Formula; Space group; Functional; Unsigned quadrupole coupling constant (QCC) of Al [MHz]; Position of the highest-frequency peak in the aluminum NQR spectrum [MHz]
Ti5ZnAl2; I4/mmm; r2SCAN; 6.67; 2.00